{"formula": "2H-tungsten(IV) selenide", "case": "Oᵢ⁰, 24-atom cell", "experiment": "undoped WSe2 (layer-type, P63/mmc): band gap = 1.2 eV", "xc": "r2SCANh", "calculated largest gap near EF [eV]": 1.380, "calculated E_gap (HOMO-LUMO) [eV]": 1.380}
{"formula": "CuPt-ordered GaAlAs₂", "xc": "HSE06@PBE", "calculated largest gap near EF [eV]": 1.318, "calculated E_gap (HOMO-LUMO) [eV]": 1.318}
{"formula": "InGaAl₂O₆ (indium gallium aluminum oxide)", "sg": "Cm", "case": "Pb_In, 1 in 4", "xc": "PBE0", "calculated largest gap near EF [eV]": 2.046, "calculated E_gap (HOMO-LUMO) [eV]": 1.535, "net spin magnetisation per cell [Bohr magnetons]": 1, "largest on-site spin moment [Bohr magnetons]": 0.154}
{"formula": "Al2Se3", "sg": "R3", "experiment": "Al2Se3 (α): band gap = 3.1 eV", "xc": "PBE0@PBE", "calculated largest gap near EF [eV]": 2.915, "calculated E_gap (HOMO-LUMO) [eV]": 2.915}
{"formula": "ScGe₂NbO₈", "sg": "I4̄", "case": "Sb_Ge (site 1 of 2), 1 in 4", "xc": "r2SCANh", "calculated largest gap near EF [eV]": 2.501, "calculated E_gap (HOMO-LUMO) [eV]": 0.000}
{"formula": "In2GaAlO6", "sg": "P-6m2", "case": "Ge substituting for Ga, 1 in 4", "xc": "PBEsol", "calculated largest gap near EF [eV]": 1.460, "calculated E_gap (HOMO-LUMO) [eV]": 0.000}
{"formula": "rock-salt PbSe", "sg": "Fm-3m", "experiment": "band gap = 0.28 eV (cubic, direct)", "xc": "HSEsol", "calculated largest gap near EF [eV]": 0.858, "calculated E_gap (HOMO-LUMO) [eV]": 0.858}
{"formula": "CaH₂O₂", "case": "V_Ca⁰ in a sheet, 35-atom cell", "xc": "PBE", "calculated largest gap near EF [eV]": 3.966, "calculated E_gap (HOMO-LUMO) [eV]": 0.000}
{"formula": "GeSn₃O₈", "sg": "Immm", "case": "Cl_O (site 3 of 3), 1 in 16", "xc": "PBEsol", "calculated largest gap near EF [eV]": 0.392, "calculated E_gap (HOMO-LUMO) [eV]": 0.000}
{"formula": "BeMgO2", "sg": "P3m1", "case": "neutral Be-on-Mg antisite, 36-atom cell", "xc": "HSE06@PBE", "calculated largest gap near EF [eV]": 6.101, "calculated E_gap (HOMO-LUMO) [eV]": 6.101}
{"formula": "HfSnS₄ (hafnium tin sulfide)", "sg": "P3m1", "case": "In_Hf, 1 in 4", "xc": "r2SCAN+rVV10", "calculated largest gap near EF [eV]": 1.294, "calculated E_gap (HOMO-LUMO) [eV]": 0.000}
{"formula": "α-cristobalite-like carbon dioxide", "case": "Cᵢ⁰, 24-atom cell", "xc": "HSE06@PBE", "calculated largest gap near EF [eV]": 5.221, "calculated E_gap (HOMO-LUMO) [eV]": 5.221}